compound & space group & system & method & distance between the W-C neighbours that the load stretches most (at 17.5% shear strain) [Å] & distance between the W-C neighbours that the load stretches most (at 21% shear strain) [Å] & distance between the W-C neighbours that the load stretches most (at 24.5% shear strain) [Å] & distance between the W-C neighbours that the load stretches most (at 28% shear strain) [Å] & distance between the W-C neighbours that the load stretches most (at 29.8% shear strain) [Å] & distance between the W-C neighbours that the load stretches most (at 31.5% shear strain) [Å] \\
\hline
CW & P-6m2 & WC-type, (11-22)[11-2-3] shear, other stress components relaxed & DFT (r2SCAN) & 2.278 & 2.311 & 2.352 & 2.406 & 2.435 & 2.479 \\